Formula, Space group, Case, Functional, Remark, Result
Al2Cu, "I4/mcm, tetragonal", "interstitial S (S_i) diffusion, highest saddle point on the [001] migration path, S adjacent to 5 Al and 4 Cu", r2SCAN, -, shortest S-Al distance 2.28 Å; shortest S-Cu distance 2.81 Å; distance of S from the nearest ideal Al site 1.68 Å; length of S's hop 2.40 Å
S substituting for Sc at the Σ11 (113)[1-10] symmetric tilt grain boundary in L12 Al3Sc, -, 0.9 solute atoms per nm², r2SCAN, -, "shortest S-Al distance 2.32 Å; shortest S-Sc distance 2.44 Å; Bader charge of the S solute -1.81 e; expansion normal to the boundary, relative to the clean one 0.00 Å"
AlIr, "Pm-3m, cubic", "interstitial S (S_i) diffusion, at the highest-energy saddle point for 3D diffusion, S coordinated by 4 Al and 2 Ir", r2SCAN, "the real crystal is probably full of vacancies, unlike this ideal one", shortest S-Al distance 2.06 Å; shortest S-Ir distance 2.11 Å; distance of S from the nearest ideal Ir site 1.59 Å; length of S's hop 1.75 Å